When AuNi (space group P4/mmm, No. 123) (spin-polarized, FM) is calculated with PBEsol, the net magnetization is 0.2 μB per atom.
When MnLi<sub>2</sub>Na<sub>2</sub>O<sub>4</sub> (space group Cmcm, No. 63) is calculated with PBE+U, the net magnetization is 0.3 μB per atom.
We ran PBE on Ga<sub>3</sub>CoZr<sub>5</sub> (space group P6<sub>3</sub>/mcm, No. 193) and found that its net magnetization is 0.0 μB per atom.
When ScFeLa<sub>2</sub>O<sub>6</sub> (space group P4/mmm, No. 123) (at a pressure of 10 GPa) is calculated with PBEsol, the net magnetization is 0.2 μB per atom.